Simulation summary

r2SCAN on HSE06 geometries run on zircon (ZrSiO₄), pair made of a H interstitial and a vacant O site, charge 0, spin 1/2, about Cs symmetry (remark: this charge is never the stable one) finished: spin population summed over all H atoms = 0.14 electrons, spin population summed over all O atoms = 0.17 electrons, spin population summed over all Si atoms = 0.06 electrons, spin population summed over all Zr atoms = 0.63 electrons
HSE06 run on baddeleyite (ZrO₂), pair made of a H interstitial and a Nb dopant on a Zr site, charge -1, spin 1/2, about C1 symmetry finished: spin population summed over all H atoms = 0.00 electrons, spin population summed over all Nb atoms = 0.79 electrons, spin population summed over all O atoms = 0.17 electrons, spin population summed over all Zr atoms = 0.04 electrons
PBEsol on HSE06 geometries run on cubic MgO in Fm3̄m, pair made of a H interstitial and a Sc dopant on a Mg site, charge +1, spin 1/2, about C3v symmetry (remark: this charge is never the stable one) finished: spin population summed over all H atoms = 0.40 electrons, spin population summed over all Mg atoms = 0.03 electrons, spin population summed over all O atoms = 0.49 electrons, spin population summed over all Sc atoms = 0.07 electrons
r2SCAN on HSE06 geometries run on ordered Hf₀.₅Zr₀.₅O₂ in Pc, pair made of a H interstitial and a Ta dopant on a Hf site, polar orthorhombic phase, Hf and Zr in alternate (001) planes, charge +1, spin 1/2, about C1 symmetry (remark: this charge is never the stable one) finished: spin population summed over all H atoms = 0.02 electrons, spin population summed over all Hf atoms = 0.02 electrons, spin population summed over all O atoms = 0.22 electrons, spin population summed over all Ta atoms = 0.64 electrons, spin population summed over all Zr atoms = 0.10 electrons